DFT results

Crystal  Symmetry  System  Theory  Result
tetragonal Sc2Hf5ZrN8  I4/mmm  -1% biaxial strain in the (110) plane  PBEsol  mean atomic volume 11 Å³/atom
cubic ordered Sn0.5Ge0.5Se  Fd-3m  -  OFR2  total-energy difference E − E(ordered R-3m) 0.119 meV atom⁻¹